DD-RSH-CAM predicts that C₁₀H₈N₂O₂Te (P1̄) has a theoretical band gap of 3.9 eV.
HSE06+D3(BJ) gives C14H30Cl2N4O8 (P1) (at 3 GPa) a theoretical band gap of 6.2 eV.
PBEsol+DMFT gives TiNbCo5Ni (Pmm2) a theoretical band gap of 0.0 eV.
r2SCANh predicts that Li5AsO5 (C2/m) has a theoretical band gap of 4.5 eV.
HSE12 gives W2SO5 (P4mm) (+3.6% shear strain between [001] and [110]) a theoretical band gap of 2.0 eV.
GGA-PBEsol gives WPt₂Cd (P4/mmm) a theoretical band gap of 0.0 eV.
r²SCAN gives In₅GaTe₈ (I4̄) (-3% strain applied along the [001] axis) a theoretical band gap of 0.0 eV.
GGA-PBEsol gives Mo3GeSi5 (I4mm) (-1% biaxial strain in the (110) plane) a theoretical band gap of 0.0 eV.
r²SCAN predicts that Rb2PdPtO4 (Amm2) (+1.2% biaxial strain in the (100) plane) has a theoretical band gap of 0.0 eV.
GW (G0W0 from PBEsol) gives hexagonal Ge₂Bi₂Te₅ (P3̄m1) (biaxial ε∥ = -0.8%, (0001) plane) a theoretical band gap of 0.9 eV.
HSE predicts that Hf₃TiO₈ (Pmmm) (under 1.5 GPa) has a theoretical band gap of 3.1 eV.
HSE gives Na4ZnP2 (R-3m) a theoretical band gap of 1.6 eV.